PBE+D3(BJ) predicts that Sb substituting for Te in trigonal Te [P3121] (1 in 27) has an a of 4.337 Å, a c-axis length of 5.877 Å, an average bond length at the dopant site (2 nearest neighbors) of 2.926 Å and a relative change in volume per atom of -0.490 %.
PW91 gives the (101) C16 Zr2Ni surface [I4/mcm] (6.1 Å film) (remark: doubtful: it includes the strain energy of another functional's geometry) a specific surface energy of 1.92 J m-2.